Calculated properties

MnCoB₂ (space group Pmn2₁, No. 31), +1% uniaxial strain along [100], other dimensions held by PET-OMat-S (machine-learned potential) -> strain-induced change in total energy 1.146 meV atom⁻¹, uniaxial tensile stress (negative in compression) 4.558 GPa
Ba2AgSb (space group Fm-3m), +3.38% shear strain between [110] and [001] by AM05 -> strain-induced change in total energy 2.288 meV atom⁻¹, stress in shear 0.627 GPa